crystal	space group	method	PBEsol linear thermal expansion coefficient along the c axis at room temperature [ppm/K]
TbB3O6	C2/c	PBEsol, quasi-harmonic to first order	13.1
tetragonal CoYC	P4_2/mmc	PBEsol, quasi-harmonic to first order	14.7